When Si-C scission of SiF3-CH2OH by OH⁻ in water, modelling a low-k film before or after plasma exposure (3 further explicit waters, etchant at 1 mol/L, associative path) is calculated with ωB97M-V/SMD//B3LYP-D4 (remark: this method missed its lab check), the ΔE_elec of the reactant complex vs. separated reactants is -50.8 kJ/mol, the E_el(TS1) − E_el(separated reactants) for Si–O bond formation with H transfer is -45.8 kJ/mol, the relative electronic energy of the adduct intermediate (separated reactants set to zero) is -157.8 kJ/mol, the electronic energy of the second transition state relative to the separated reactants (Si-O forms, Si-C breaks and H transfer) is -10.0 kJ/mol and the E_elec(PC) rel. to isolated reactants is -260.5 kJ/mol.
We ran ωB97M-V/SMD//B3LYP-D4 on the breaking of the Ta-O bond in a cluster model of Ta2O5, TaO(OH)2-OTaO(OH)2, on reaction with F⁻ in the aqueous phase (2 further explicit waters, etchant at 1 mol/L, a path on which the metal first binds the new group) (remark: this method missed its lab check; includes the metal's uptake of water; the metal may hold too few waters; forms with a further bridge, which can be much lower, were left out) and found that its ΔE_elec of the reactant complex vs. separated reactants is -116.6 kJ/mol, its electronic energy of the first transition state (Ta-F bond formation) relative to the separated reactants is -116.0 kJ/mol, its electronic energy, with respect to the isolated reactants, of the intermediate with the bond unbroken and a new group other than H2O bound to the metal centre is -181.4 kJ/mol, its TS2 electronic energy (Ta-O bond breaks, vs. free reactants) is -131.6 kJ/mol and its E_elec(PC) rel. to isolated reactants is -130.2 kJ/mol.
We ran ωB97M-V/SMD//B3LYP-D4 on the Si-N bond-breaking reaction in wet etching of silicon nitride by aqueous H3PO4 plus H3O⁺ (cluster model SiH(OH)2-NHSiH3) (3 further explicit waters, etchant at 1 mol/L, its parts already together, associative path) (remark: this method missed its lab check) and found that its ΔE_elec of the reactant complex vs. separated reactants is -57.9 kJ/mol, its E_el(TS1) − E_el(separated reactants) for Si–O bond formation with H transfer is -44.7 kJ/mol, its relative electronic energy of the adduct intermediate (separated reactants set to zero) is -76.9 kJ/mol, its TS2 electronic energy (Si-N bond breaks, vs. free reactants) is -65.1 kJ/mol and its E_elec(PC) rel. to isolated reactants is -124.3 kJ/mol.
When the aqueous cleavage of the Si-Si bond of SiHF-Si on an edge of a ten-atom cage cut from silicon and capped with H, as on a (100) face (a cluster model of silicon) by HF with H3O⁺ (3 further explicit waters, etchant at 1 mol/L, its parts already together, associative path) is calculated with ωB97M-V/SMD//B3LYP-D4 (remark: this method missed its lab check), the ΔE_elec of the reactant complex vs. separated reactants is -31.1 kJ/mol, the E_el(TS1) − E_el(separated reactants) for Si–F bond formation with H transfer is -23.5 kJ/mol, the relative electronic energy of the adduct intermediate (separated reactants set to zero) is -25.1 kJ/mol, the electronic energy of transition state 2 with respect to the isolated reactants, Si-Si cleavage and 2 H transfers is 41.4 kJ/mol and the E_elec(PC) rel. to isolated reactants is -126.3 kJ/mol.
When the aqueous cleavage of the Si-O bond of Si(OH)2-O in the ring Si(OH)2O(SiH2O)4 (a cluster model of SiO2) by HO2⁻ (keeping its O-O bond) (3 further explicit waters, etchant at 1 mol/L, associative path) is calculated with ωB97M-V/SMD//B3LYP-D4 (remark: this method missed its lab check), the ΔE_elec of the reactant complex vs. separated reactants is -90.8 kJ/mol, the electronic energy of the first transition state (Si-O bond formation) relative to the separated reactants is -55.1 kJ/mol, the relative electronic energy of the adduct intermediate (separated reactants set to zero) is -86.6 kJ/mol, the TS2 electronic energy (Si-O bond breaks, vs. free reactants) is -39.6 kJ/mol and the E_elec(PC) rel. to isolated reactants is -69.8 kJ/mol.